{"formula": "Ag at the Σ5 (310)[001] symmetric tilt grain boundary in bcc W", "case": "one solute atom per 0.79 nm²", "xc": "r2SCAN", "remark": "not checked against measurements", "energy change on moving the solute from a substitutional site in bulk W to its most stable site on either fracture surface [eV]": -3.24}